Simulation summary

Compound, Symmetry, System, Functional, Remark, Result
"hydroxylated α-Al2O3(0001), with 15.3 bridging OH per nm²", -, "band of the Al-O stretch of OH bonded to two Al and Hf (the higher in wavenumber of 2 such; one mode per cell) at the reacting site before the step O-H* + (O)2HfCl2* → (O)3HfCl* + HCl (earlier: HfCl4 binds at O-H and loses Cl as HCl, then the grafted group loses Cl as HCl to another O-H), 1.4 nm² cell", r²SCAN+rVV10, "less sure, as it couples to atoms that were held", relative weight of the specified vibration in the band 76 %
CH adsorbed on Si-terminated TaSi2(10-12) precovered with 15.7 Si per nm², -, 1.53 nm² cell, rev-vdW-DF2, "the surface itself rearranges; the layer rearranges into a higher form than its reference, and a lower one may exist; an adsorbed state may be short-lived; the layer has a lower arrangement that the search missed; the layer is metastable", "d_min(C–Si), adsorbate C to surface Si 1.88 angstrom; r(C–H) within the adsorbate 1.10 angstrom"
CH3CH2OH(ads) → CH2CH2OH(ads) + H(ads) on acetylacetonate-covered Mo(110) (2.3 ligands/nm²), -, "1.75 nm² cell, acac: acetylacetonate", harmonic transition-state theory on RPBE//rev-vdW-DF2, the layer has a lower arrangement that the search missed; any barrier to entering the layer is left out, "log₁₀ of the reaction probability per gas-surface collision at 300 °C, without blocking by the layer -16.8"
trigonal tantalum heminitride, P-31m, interstitial vanadium diffusion, r2SCAN meta-GGA, -, Bader atomic charge of vanadium in the transition-state configuration 0.06 e; transition-state vanadium magnetic moment 0 Bohr magnetons; V_rel (saddle point) 16.0 Å^3; shortest V-N interatomic distance at the saddle point 2.16 angstrom; shortest V-Ta interatomic distance at the saddle point 2.21 angstrom
zircon-type ZrSiO4, -, "Ge_{i} diffusion, path: the lowest for long-range travel along one line, charge 0", DFT (PBEsol), not checked against measurements, diffusion energy barrier 0.26 eV
orthorhombic titanium monosilicide, Pnma, "point defect S_{i}, in 1 bar H2S + 1 bar H2, provided no compound precipitates", PBEsol on rescaled r²SCAN geometries, not checked against measurements, log10 of the sulfur solubility (atoms per host atom) at 100 °C -39.7; log10 of the sulfur solubility (atoms per host atom) at 400 °C -23.3; log10 of the sulfur solubility (atoms per host atom) at 800 °C -15.7
reaction SiH3CH3* → CH3* + SiH3* on Si-terminated C54-TiSi2(111) precovered with 10.3 CH3 per nm², -, simulation cell of 1.36 nm² in the surface plane, harmonic transition-state theory on r²SCAN+rVV10//rev-vdW-DF2, "the same calculation in rev-vdW-DF2 missed its lab check on clean surfaces' barriers; the layer has a lower arrangement that the search missed; the surface itself rearranges; counts from the reactant's rearranged layer; may include a further rebuilding of the surface; the barrier may be too low, as DFT didn't follow the whole path", "log₁₀ of the reaction probability per gas-surface collision at 300 °C, without blocking by the layer -26.9"
m-zirconium oxide, -, "Al_{Zr}-La_{Zr} pair, charge -1, spin 1/2, about C1 symmetry, nucleus: O with 1 Al at 1.88 Å, 1 O at 2.12 Å, 1 Zr at 2.15 Å and 1 La at 2.50 Å, with the most spin", HSE06 hybrid DFT, this charge is never the stable one, ¹⁷O isotropic hyperfine coupling constant -68.2 MHz; uniaxial hyperfine constant b of the oxygen-17 nucleus (A∥ = a + 2b) -80.6 MHz; nuclear quadrupole coupling constant of ¹⁷O -7.82 MHz; EFG asymmetry parameter η 0.70; net spin within the atom's Voronoi cell 0.501 electrons; local s-channel spin population (PAW-sphere projection) 0.012 electrons
MgO, Fm-3m, "N on O's site next to a vacancy of Mg, charge +1, spin 1, about Cs symmetry", r²SCAN on HSE06 geometries, -, total spin population on the Mg atoms 0.07 electrons; total spin population on the N atoms 1.37 electrons; total spin population on the O atoms 0.56 electrons
bare RuAl(110), -, "etch step CH3F(g) → CH (on 2 Al and 2 Ru) + F (on 1 Al) + 2 H (each on 1 Al and 2 Ru) (CH3F breaking its C-F bond), 1.00 nm² cell", r²SCAN+rVV10, other bonds change too; r2SCAN+rVV10's magnetism here may be an artefact; the saddle may be that of another motion, transition-state Bader charge of the reacting C atom 0.40 e; transition-state Bader charge of the reacting F atom -0.68 e
FeF3(01-12) slab at its fivefold-coordinated site, -, "reaction Fe(acac)2* + F* + Sn(acac)2(g) → Fe(acac)3* + SnF(acac)(g) at a top Fe atom (originally bonded to 5 F), lateral cell area of 1.33 nm²", ωB97M-V//r²SCAN+rVV10, not checked against measurements; a state may be metastable; crowded by its periodic images, reaction energy of ligand uptake 0.72 eV
amorphous indium zinc oxide with an atomic In:Zn ratio of 2:1, -, "O atom (bonded to 2 In and 2 Zn; 2.98 Å from the defect) at interstitial H (charge -1; as a hydroxyl; nearest metals Zn at 2.3 Å, In at 2.5 Å, In at 2.7 Å, In at 2.8 Å and In at 2.9 Å)", r2SCAN meta-GGA, "not checked against measurements; a learned potential made the glass; it may ionize in a larger cell; metals trap two of the electrons, and in HSE06 such forms are almost never as stable as charge +1; without the cell's charged background, about 0.2 eV higher per unit of positive charge; with the core hole its sign may differ", "O 1s XPS binding energy shift (initial-state approximation) referenced to the mean of all O sites in the defect-free film -0.02 eV; O 1s BE shift (initial state only, same atom, defective minus pristine) -0.32 eV"
α-AlF3(01-12) at its sixfold site, -, "ligand transfer F* + Sn(acac)2 → acac* + SnF(acac), which hands acac to a top Al atom (originally bonded to 6 F), 1.92 nm² cell", rev-vdW-DF2//r²SCAN+rVV10, r2SCAN+rVV10 missed its lab check on barriers; a lower path may exist; the product has a lower form; the saddle may be that of another motion, overall barrier including desorption (largest rise from any state to a later one) 2.42 eV
C14 YOs2, -, -, TASK, not checked against measurements; the lattice has imaginary phonons at 295 K in one or more functionals, spin-summed Fermi surface area 28.7 Å⁻²; v_F (Fermi-surface average) 3.72 ×10⁵ m/s; DOS at E_F 1.03 states/(eV atom)
amorphous InGaZnO4 (cooled at 270 K/ps), -, "Zn atom (bonded to 4 O; 1.78 Å from the defect) at an O vacancy with one H 4.0 Å away (charge +1; as H on metal; the missing O was bonded to 1 In and 2 Zn; the metals nearest to the vacant site are Zn at 1.8 Å, In at 2.2 Å, Zn at 2.3 Å, In at 2.8 Å and Ga at 3.1 Å)", r2SCAN meta-GGA, such values missed their lab check; a learned potential made the glass; includes a lasting rearrangement of the glass, C_Q(⁶⁷Zn) -19.9 MHz; EFG asymmetry parameter η 0.48
"borophosphosilicate glass (Si28B6P4O75, B:P:Si = 3:2:14)", -, "reaction P=O + HCl → P(Cl)-OH of one molecule with one P=O bond, one typical site, bond length 1.45 Å, first shell of attacked P: O at 1.45, 1.56, 1.56, 1.58 Å, first shell of double-bonded O: 1 P", transition-state theory on r²SCAN+rVV10, "not checked against measurements; the glass is a bond-switching model; rough, as the saddle's unstable mode wasn't resolved; includes a lasting rearrangement of the glass; no tunnelling or back reaction", "log₁₀ k_eff (effective rate per bond in s⁻¹, equilibrium with 1 bar gas, 400 °C) -1.6; log₁₀ k_eff (effective rate per bond in s⁻¹, equilibrium with 1 bar gas, 900 °C) 1.4"
bixbyite In2O3, "Ia-3, #206", "Er replacing In, 1 × 10²⁰ cm⁻³ defects in the +2 charge state on C2 indium sites, excluding phonon scattering by free carriers", PBEsol (partly with r²SCAN force constants) + T-matrix and Boltzmann transport, the same calculation in r2SCAN missed its lab check on dopants that give free carriers; the defect's scattering is probably a little low, lattice thermal conductivity κ_L at 300 K for a boundary mean free path of 20 nm 3.11 W/m·K; lattice thermal conductivity κ_L at 300 K for a boundary mean free path of 100 nm 4.91 W/m·K; lattice thermal conductivity κ_L at 300 K for a boundary mean free path of 1000 nm 8.13 W/m·K
cyclic adsorbate C(CH3)(SiI3)CHCHCHCH on the Si termination of HfSi(210) (lattice constants a > c > b), -, -, rev-vdW-DF2, "an adsorbate has partly split; some starts fell apart, so it may be short-lived", max. Si-I bond length (adsorbate) 3.02 angstrom
hexagonal gallium(III) nitride, -, "As_{N}-Ca_{Ga} pair, charge state +3", r2SCAN meta-GGA, -, "net Bader charge on a single Ga atom 3.5 Å from the defect centre, 3rd highest in value among 3 inequivalent sites there 1.42 e; QTAIM charge on one Ga atom 3.5 Å away from the defect center (2nd highest of the 3 different values there) 1.50 e; net Bader charge on a single Ga atom 3.5 Å from the defect centre, highest in value among 3 inequivalent sites there 1.56 e; N Bader charge (one atom, 3.5 Å from the defect center) -1.61 e; average partial charge from Bader analysis of 2 nitrogen atoms 3.6 Å away from the defect center -1.62 e; average partial charge from Bader analysis of 2 gallium atoms 3.6 Å away from the defect center 1.49 e"
amorphous In-Ga-Zn oxide (In:Ga:Zn = 2:3:1), -, "Ga atom (bonded to 4 O; 3.04 Å from the defect) at interstitial H (charge -1; as a hydroxyl; nearest metals Zn at 2.4 Å, Ga at 2.6 Å, In at 2.7 Å, In at 2.8 Å and Ga at 3.0 Å)", LAK on r²SCAN geometries, "such values missed their lab check; a learned potential made the glass; it may ionize in a larger cell; metals trap two of the electrons, and in HSE06 such forms are almost never as stable as charge +1", C_Q (e²qQ/h) of ⁷¹Ga 24.2 MHz
Si DB with Si_2O backbonding near the HfSiO4/Si(001) interface, -, "0.7 Å into the Si from interface 1, the upper (001) face of Si against HfSiO4, total charge 0, reaction: among the atoms of Si• + HCl, a step that breaks O-Hf and O-H and forms Si-H and Si-Cl", HISS, one path at one site in one model; a more direct path may be much lower; not checked against measurements, "transition-state energy, E_TS, with the bare neutral dangling bond and HCl in the gas phase as the energy zero 1.40 eV"
gaseous SiEtCl3, -, name: trichloro(ethyl)silane, binary-encounter-Bethe (BEB) theory on G0W0 levels//ωB97X-D3(BJ), this method missed its lab check, peak electron-impact total ionization cross section (TICS) 18.6 Å²
"initially bare rutile GeO2(110), after replacing 5.6 O per nm² by 2 Cl each", -, 1.07 nm² cell, r²SCAN+rVV10, "a rebuilt layer, which a real surface needn't reach; sensitive to the slab's thickness", mean Bader charge of added Cl bonded to 1 Ge -0.50 e; mean length of the Cl-Ge bonds formed by added Cl with Ge coordination number 1 2.116 angstrom
clean silver (111) surface, -, "ordered monolayer of the carboxylic acid C13H10O2 (R-COOH → RCOO* + ½ H2, R = biphenyl-4-yl), 3.97 × 10¹⁴ molecules/cm², 2 per cell", rev-vdW-DF2, -, average number of molecule–surface bonds 2.5 per molecule; average O–Ag bond length (molecule–surface) 2.31 angstrom
gaseous Ti(SiCl3)Cl3, -, name: trichloro(trichlorosilyl)titanium, binary-encounter-Bethe (BEB) theory on G0W0 levels//ωB97X-D3(BJ), not checked against measurements, peak electron-impact total ionization cross section (TICS) 26.1 Å²; electron energy E_max at peak ionization cross section 70 eV
clean NiSi(010) surface (indexed in Pnma with b as the shortest axis), -, "surface Ni atom (bonded to 4 Si, and to C and Zn of the adsorbate; 0.3 Å above the adsorbate-free surface's top heavy atom) beside intact adsorbed ZnEt2, coverage = 0.44/nm2", RPBE ΔSCF on r²SCAN+rVV10 geometries, "its lab check passed, but had no case like this; the thin slab distorts; the surface is metastable, as it has a lower form; its calibration, in a metal, may not carry over; at best metastable, as a reacted form is lower", "Ni 2p3/2 BE (vs. E_F, one-point calibration to experiment) 853.05 eV"
amorphous indium gallium oxide with an atomic In:Ga ratio of 1:5, -, "Ga atom (bonded to 4 O; 3.30 Å from the defect) at an O vacancy (charge 0; the missing O was bonded to 4 Ga; nearest metals Ga at 1.5 Å, Ga at 2.0 Å, Ga at 2.3 Å, Ga at 2.4 Å and Ga at 3.3 Å)", LAK on r²SCAN geometries, such values missed their lab check; a learned potential made the glass, C_Q (e²qQ/h) of ⁷¹Ga 26.9 MHz
the reaction Al(CH3CH(CH2)CH3)2I* → Al(CH3CH(CH2)CH3)2* + I* on Al/Cu-terminated η2-CuAl(001) (axes b < c < a), -, -, harmonic transition-state theory on rev-vdW-DF2, this method missed its lab check on barriers, "log10(k_1/s⁻¹), forward step, T = 200 °C 11.0; log10(k_1/s⁻¹), forward step, T = 300 °C 11.4; log10(k_1/s⁻¹), forward step, T = 400 °C 11.6; log₁₀(k_−1/s⁻¹), reverse step, per site with θ = 1 for each reacting adsorbate, T = 300 °C 10.8; log10 of the reactive sticking coefficient at 300 °C 0.0"
a-GeSe, -, "reaction Ge-Ge + H2 → Ge-H + H-Ge of one molecule with one Ge-Ge bond, at one 2.7 Å bond picked for a low transition state, with the attacked Ge bonded to 3 Se and 1 Ge, and the leaving Ge to 2 Se and 2 Ge at angles of 101°, 113° and 127° to the bond, in the product", r²SCAN+rVV10, a learned potential made the glass; other bonds change too, distance between the attacked and leaving Ge atoms 4.38 angstrom; distance between the attacked Ge and the attacking H of the molecule 1.55 angstrom; distance between the attacking H of the molecule and the transferred H 1.34 angstrom; distance between the leaving Ge and the transferred H 1.56 angstrom
reaction EtCpH* → (EtCp)* + H* on Al-terminated Ni2Al3(10-11), -, EtCpH: 1-ethylcyclopentadiene, r²SCAN+rVV10//rev-vdW-DF2, not checked against measurements, "surface reaction energy ΔE, each adsorbate in its own cell -0.23 eV"
cubic aluminium arsenide, F-43m, "knocked-on arsenic atom, 17.2 eV PKA bonded to 4 Al, 144-atom supercell, 0 K, recoil along [0.75 0.4 1], 54° from the direction to a bonded neighbor, impact parameter 1.4 Å relative to the As atom 3.8 Å ahead, single trajectory", r²SCAN molecular dynamics, -, displacement of the primary knock-on atom from its lattice site at 6.4 fs 0.42 angstrom; displacement of the primary knock-on atom from its lattice site at 8.13 fs 0.53 angstrom; displacement of the primary knock-on atom from its lattice site at 13.45 fs 0.87 angstrom; displacement of the primary knock-on atom from its lattice site at 19.02 fs 1.20 angstrom; displacement of the primary knock-on atom from its lattice site at 26.86 fs 1.65 angstrom; displacement of the primary knock-on atom from its lattice site at 40.01 fs 2.31 angstrom
amorphous SiO2 with 4.1 OH per nm², -, "reaction O-H* + O-TiI3* → (O)2TiI2* + HI (later ligand exchange; following O-H* + TiI4 → O-TiI3* + HI; the grafted Ti is bonded to one O and one OH of the surface), 1.45 nm² cell", HSE06-D3(BJ)//r²SCAN+rVV10, not checked against measurements; one patch of a glass that a learned potential made, "reaction energy with products at infinite separation 0.53 eV; ΔE_rxn (adsorbed products, before desorption) 0.19 eV; product desorption energy 0.35 eV"